We ran MACE-MPA-0 (machine-learned potential) on neutral v_Al in Al3Au2Y (space group #191) (54-atom cell, from the pure elements) and found that its formation energy E_f is 0.34 eV. When neutral Pb_Ca in Ti2PbCaO6 (space group #99) (40-atom cell, from the pure elements) is calculated with r²SCAN, the formation energy E_f is 4.17 eV. When neutral v_Mo in Mo2CaO4 (space group #63) (42-atom cell, from the pure elements) is calculated with r2SCAN+D3(BJ), the formation energy E_f is -1.04 eV. We ran PBEsol on neutral v_Cu (site 1 of 2) in InCu6Au (space group #187) (24-atom cell, from the pure elements) and found that its formation energy E_f is 0.78 eV. We ran r²SCAN on neutral Cu_In in In2CuAsTe2 (space group #119) (30-atom cell, from the pure elements) and found that its formation energy E_f is 1.32 eV. We ran PBEsol on neutral Ta_i in NbTaY2Si2 (space group #115) (24-atom cell, from the pure elements) and found that its formation energy E_f is 4.33 eV. When neutral v_Hf in Zn2ZrHf (space group #123) (32-atom cell, from the pure elements) is calculated with r2SCAN+SOC, the formation energy E_f is 2.20 eV. We ran LDA on neutral v_Th in ThNa2As2 (space group #164) (45-atom cell, from the pure elements) (remark: doubtful: it includes the strain energy of another functional's geometry) and found that its formation energy E_f is 7.47 eV. When neutral H_i in Sn2RhLa6 (space group #157) (27-atom cell, from the pure elements) is calculated with PBEsol, the formation energy E_f is -0.80 eV. When a neutral W-on-Nb antisite in Nb3W (space group R-3m) (32-atom cell, Nb-rich) is calculated with PET-MAD-S 1.6 (machine-learned potential), the formation energy E_f is -0.01 eV. We ran PBEsol on neutral v_Y (site 1 of 3) in GaPd4Y5 (space group #123) (40-atom cell, from the pure elements) and found that its formation energy E_f is 2.51 eV. We ran r2SCAN+SOC on neutral v_Pd in PdHf2 (space group #227) (24-atom cell, Pd-rich) and found that its formation energy E_f is 3.12 eV. We ran PBEsol on neutral Sn_Ga (4-fold site) in SnGa5Ba5 (space group #187) (33-atom cell, from the pure elements) and found that its formation energy E_f is -0.14 eV. When neutral La_Al (site 2 of 4) in Al8Cu4La (space group #71) (26-atom cell, from the pure elements) is calculated with PBEsol, the formation energy E_f is 1.93 eV. When neutral v_Al in AlW6Ta (space group #123) (32-atom cell, from the pure elements) is calculated with PET-OMAD-S (machine-learned potential), the formation energy E_f is 2.70 eV. We ran HSE06 on a neutral Se vacancy (next to 3 Cd and 1 Mg) in MgCdSSe (space group Pm) (32-atom cell, from the pure elements) and found that its formation energy E_f is 3.16 eV. When neutral Ar_i in Ca8SrSb6 (space group #148) (30-atom cell, from the pure elements) is calculated with MS-B86bl (remark: doubtful: it includes the strain energy of another functional's geometry), the formation energy E_f is 1.63 eV. We ran SCAN on neutral v_Cs (10-fold site) in Cs4SSe (space group #166) (24-atom cell, from the pure elements) (remark: doubtful: it includes the strain energy of another functional's geometry) and found that its formation energy E_f is 2.71 eV. We ran r2SCAN+SOC on neutral Sc_Zr in ZrScS (space group #129) (24-atom cell, from the pure elements) and found that its formation energy E_f is -0.28 eV. We ran TPSS on neutral v_Sn (site 5 of 5) in Sn5AgAu6 (space group #6) (24-atom cell, from the pure elements) (remark: doubtful: it includes the strain energy of another functional's geometry) and found that its formation energy E_f is 1.53 eV. We ran optB88-vdW on neutral v_Se (site 1 of 3) in In4Se3S (space group #164) (48-atom cell, from the pure elements) (remark: doubtful: it includes the strain energy of another functional's geometry) and found that its formation energy E_f is 1.93 eV. We ran PBEsol on neutral Sb_S (2-fold site) in AuSbS2 (space group #2) (32-atom cell, from the pure elements) and found that its formation energy E_f is 1.36 eV. When neutral v_N (next to 1 Al and 3 Ga) in AlGa2N2P (space group #186) (36-atom cell, from the pure elements) is calculated with MACE-MPA-0 (machine-learned potential), the formation energy E_f is 3.00 eV. We ran MACE-MPA-0 (machine-learned potential) on a neutral Ca vacancy in Sr2CaSnTe4 (space group P2/m) (32-atom cell, from the pure elements) and found that its formation energy E_f is 3.86 eV. When a neutral Li interstitial in Rb2RhF6 (space group P-3m1) (27-atom cell, from the pure elements) is calculated with HSE06 (remark: doubtful: it includes the strain energy of another functional's geometry), the formation energy E_f is -3.81 eV. When neutral v_Zn in ZnY4Se3 (space group #139) (32-atom cell, from the pure elements) is calculated with HSE06 (remark: doubtful: it includes the strain energy of another functional's geometry), the formation energy E_f is 1.10 eV. We ran HSE06 on neutral Gd_Al in GdAlO3 (gadolinium aluminate) (space group #167) (40-atom cell, from the pure elements) (remark: doubtful: it includes the strain energy of another functional's geometry) and found that its formation energy E_f is 3.52 eV. We ran r²SCAN on neutral Sn_i in Sn2In2AuSb (space group #166) (24-atom cell, from the pure elements) (remark: doubtful: it includes the strain energy of another functional's geometry) and found that its formation energy E_f is 1.25 eV. We ran r²SCAN on neutral Mg_i in ScY2Mg (space group #99) (32-atom cell, from the pure elements) and found that its formation energy E_f is 1.56 eV. We ran PET-OMat-S (machine-learned potential) on a neutral As interstitial in Al2PAs (space group P3m1) (64-atom cell, from the pure elements) and found that its formation energy E_f is 3.34 eV. We ran r2SCAN+SOC on neutral In_Te in In2CuAgSe2Te2 (space group #5) (32-atom cell, from the pure elements) (remark: doubtful: it includes the strain energy of another functional's geometry) and found that its formation energy E_f is 1.60 eV. When neutral v_Ni (site 2 of 3) in Ni3Co5Si4 (space group #6) (24-atom cell, from the pure elements) is calculated with HSE06 (remark: doubtful: it includes the strain energy of another functional's geometry), the formation energy E_f is 1.21 eV.